isolated Rh adatom at an Sb-alloyed A-type step edge on Rh(111) (Sb in alternate edge sites); transition-state theory on RPBE with PBEsol's prefactor (remark: the same calculation in r2SCAN+rVV10 missed its lab check on barriers; the adatom is metastable, as it's lower once it enters or rearranges the surface; the added element's arrangement is assumed); per-path rate constant for hopping along the foot of the step at 25 °C: 790 s⁻¹; per-path rate constant for hopping along the foot of the step at 100 °C: 71000 s⁻¹; per-path rate constant for hopping along the foot of the step at 250 °C: 1.2e+07 s⁻¹; per-path rate constant for hopping along the foot of the step at 400 °C: 2.1e+08 s⁻¹
stepped Cu(100) surface with a single Mo adatom at a close-packed step; transition-state theory on PBEsol with r2SCAN+rVV10's prefactor (remark: the same calculation in r2SCAN+rVV10 missed its lab check on barriers; the adatom is metastable, as it's lower once it enters or rearranges the surface); per-path rate constant for hopping along the foot of the step at 25 °C: 2e+06 s⁻¹; per-path rate constant for hopping along the foot of the step at 100 °C: 3.3e+07 s⁻¹; per-path rate constant for hopping along the foot of the step at 250 °C: 8.2e+08 s⁻¹; per-path rate constant for hopping along the foot of the step at 400 °C: 4.9e+09 s⁻¹